First-principles data

With TASK on r²SCAN+rVV10 geometries, we obtain for 2H-stacked MoS2 (P63/mmc) in which niobium substitutes for 2% of the molybdenum atoms (impurity density 3.7×10²⁰ cm⁻³) (ordered uncharged dopants in a bulk layered crystal, r2SCAN+rVV10-optimized lattice of the undoped material, spin-orbit effects ignored) (remark: the same calculation in HSE06 missed its lab check; the band edge that is followed isn't the host's outermost in this method) a calculated change in the band gap (undoped host with as many holes in jellium) of 0.003 eV.
With HSE06 on r²SCAN geometries, we obtain for phosphorus-doped 4H-SiC (P6_3mc) with [P_Si] = 7.6×10²⁰ cm⁻³ (1.56% of that sublattice) (dopants: neutral and periodic, site: quasi-cubic, neighbors: 4 C, lattice: undoped r2SCAN, site symmetry: 3m, SOC: off) (remark: this method missed its lab check; another form is close in energy, and other methods may prefer it) a calculated change in the band gap (undoped host with as many electrons in jellium) of -0.026 eV, an optical effective mass (undoped host with as many electrons in jellium) of 0.408 m_e and a unscreened plasma energy (undoped host with as many electrons in jellium) of 1.60 eV.
With LAK on r²SCAN geometries, we obtain for the F-43m SiGe host with boron incorporated at 0.926% of the silicon lattice positions (2.2×10²⁰ cm⁻³) (non-SOC calculation, ordered alloy host at its undoped r2SCAN lattice constants, periodic neutral impurity array) (remark: the same calculation in HSE06 missed its lab check) a calculated change in the band gap (undoped host with as many holes in jellium) of 0.004 eV, an optical effective mass (undoped host with as many holes in jellium) of 0.305 m_e and a unscreened plasma energy (undoped host with as many holes in jellium) of 0.991 eV.
With LAK on r²SCAN geometries, we obtain for the F-43m GaAs host with sulfur incorporated at 3.12% of the arsenic lattice positions (6.9×10²⁰ cm⁻³) (periodic dopants in the neutral charge state, lattice vectors of the r2SCAN-relaxed undoped host, spin-orbit effects omitted) (remark: the same calculation in HSE06 missed its lab check) a calculated change in the band gap (undoped host with as many electrons in jellium) of -0.007 eV.
Calculations on Ge:Ga (Fd-3m, [Ga] = 2.0×10²⁰ cm⁻³, 0.463% of Ge sites) (periodically doped with neutral impurities, r2SCAN cell parameters from before doping, excluding SOC, CB edge read at the L point) with DFT-r2SCAN (remark: the same calculation in HSE06 missed its lab check; the band edge that is followed isn't the host's outermost in this method) yield a calculated change in the band gap (undoped host with as many holes in jellium) of 0.002 eV.
Calculations on GaAs (F-43m) with Ge on 1.56% of the Ga sites (3.4×10²⁰ cm⁻³) (periodic array of neutral dopants, at the undoped r2SCAN lattice, no spin-orbit coupling) with TASK on r²SCAN geometries (remark: the same calculation in HSE06 missed its lab check) yield a calculated change in the band gap (undoped host with as many electrons in jellium) of -0.006 eV.
With DFT-r2SCAN, we obtain for the F-43m GaAs host with sulfur incorporated at 3.7% of the arsenic lattice positions (8.1×10²⁰ cm⁻³) (periodic dopants in the neutral charge state, lattice vectors of the r2SCAN-relaxed undoped host, spin-orbit effects omitted) (remark: the same calculation in HSE06 missed its lab check) a calculated change in the band gap (undoped host with as many electrons in jellium) of -0.005 eV.
With DFT-r2SCAN, we obtain for boron-doped 4H-SiC (P6_3mc) with [B_Si] = 7.6×10²⁰ cm⁻³ (1.56% of that sublattice) (neutral dopants periodically arranged on hexagonal sites (4 C neighbors, symmetry 3m), undoped lattice constants from r2SCAN, SOC omitted) (remark: the same calculation in HSE06 missed its lab check; another form is close in energy, and other methods may prefer it) a calculated change in the band gap (undoped host with as many holes in jellium) of 0.019 eV, an optical effective mass (undoped host with as many holes in jellium) of 1.11 m_e and a unscreened plasma energy (undoped host with as many holes in jellium) of 0.971 eV.
Calculations on 2H-MoSe2 (P63/mmc) with Ta on 3.12% of the Mo sites (5.0×10²⁰ cm⁻³) (bulk layered crystal, periodic array of neutral dopants, at the undoped r2SCAN+rVV10 lattice, no spin-orbit coupling) with r²SCAN on r²SCAN+rVV10 geometries (remark: the same calculation in HSE06 missed its lab check) yield a calculated change in the band gap (undoped host with as many holes in jellium) of 0.007 eV.
With LAK on r²SCAN geometries, we obtain for InGaZnO4 (R3m) with Ta on 6.25% of the In sites (7.7×10²⁰ cm⁻³) (crystal with Ga and Zn in separate layers, periodic array of neutral dopants, at the undoped r2SCAN lattice, no spin-orbit coupling) (remark: the same calculation in HSE06 missed its lab check) a calculated change in the band gap (undoped host with as many electrons in jellium) of 0.020 eV, a rise of the absorption edge (undoped host with as many electrons in jellium) of 1.433 eV, an optical effective mass (undoped host with as many electrons in jellium) of 0.496 m_e and a unscreened plasma energy (undoped host with as many electrons in jellium) of 2.06 eV.
Calculations on ZnO:In (P6_3mc, N_In = 8.8×10²⁰ cm⁻³, substitutional on 2.08% of the Zn sublattice) (periodic dopants in the neutral charge state, lattice vectors of the r2SCAN-relaxed undoped host, spin-orbit effects omitted) with HSE06 on r²SCAN geometries (remark: this method missed its lab check) yield a calculated change in the band gap (undoped host with as many electrons in jellium) of -0.105 eV, a rise of the absorption edge (undoped host with as many electrons in jellium) of 1.056 eV, an optical effective mass (undoped host with as many electrons in jellium) of 0.411 m_e and a unscreened plasma energy (undoped host with as many electrons in jellium) of 1.72 eV.
Calculations on the Ia-3 phase of In2O3 in which chlorine substitutes for 4.17% of the oxygen atoms (1.9×10²¹ dopants per cm³) (periodic dopants in the neutral charge state, lattice vectors of the r2SCAN-relaxed undoped host, spin-orbit effects omitted) with TASK on r²SCAN geometries (remark: the same calculation in HSE06 missed its lab check) yield a calculated change in the band gap (undoped host with as many electrons in jellium) of -0.098 eV, a rise of the absorption edge (undoped host with as many electrons in jellium) of 1.543 eV, an optical effective mass (undoped host with as many electrons in jellium) of 0.458 m_e and a unscreened plasma energy (undoped host with as many electrons in jellium) of 2.40 eV.